DFT results

DFT-r2SCAN predicts that Mn on the Ta site (Mn(Ta)) in B-tantalum pentoxide (1 in 8) has a cell parameter a of 12.72 Å, a b lattice parameter of 4.839 Å, a lattice parameter c of 5.479 Å, a doped-site bond distance d_avg, averaged over the 6 nearest neighbours of 1.894 Å and a change in average atomic volume of -2.217 %.

DFT-PBEsol predicts that Bi substituting for Cu in CuCr2Se4 in I41/amd (1 in 4) has a cell parameter a of 7.375 Å, a lattice parameter c of 10.45 Å, a doped-site bond distance d_avg, averaged over the 4 nearest neighbours of 2.702 Å and a change in average atomic volume of 6.449 %.

DFT-r2SCAN gives P on the Se site (P(Se)) (site 3 of 5) in Zn₆Se₅Te in Cm, monoclinic (1 in 15) a cell parameter a of 15.07 Å, a b lattice parameter of 4.001 Å, a lattice parameter c of 9.711 Å, a doped-site bond distance d_avg, averaged over the 4 nearest neighbours of 2.300 Å and a change in average atomic volume of -0.892 %.

DFT-r2SCAN predicts that Al₆PAs₄Sb in Pm, monoclinic has a cell parameter a of 7.013 Å, a b lattice parameter of 4.048 Å and a lattice parameter c of 9.922 Å.

DFT-r2SCAN predicts that NaAg₂TlSe₂ in P-3m1, trigonal has a cell parameter a of 4.512 Å and a lattice parameter c of 8.315 Å.

DFT-r2SCAN predicts that NiCu₃Al₂ in P3m1, trigonal has a cell parameter a of 2.662 Å and a lattice parameter c of 24.38 Å.

DFT-r2SCAN predicts that Cd on the Ga site (Cd(Ga)) (site 3 of 5) in InGa₅AlP₇ in Imm2, orthorhombic (1 in 10) has a cell parameter a of 3.902 Å, a b lattice parameter of 3.907 Å, a lattice parameter c of 39.21 Å, a doped-site bond distance d_avg, averaged over the 4 nearest neighbours of 2.518 Å and a change in average atomic volume of 1.501 %.

DFT-r2SCAN predicts that Ge on the Fe site (Ge(Fe)) in tetragonal diiron boride in I4/mcm, tetragonal (1 in 16) has a cell parameter a of 5.114 Å, a lattice parameter c of 4.222 Å, a doped-site bond distance d_avg, averaged over the 15 nearest neighbours of 2.541 Å and a change in average atomic volume of 0.600 %.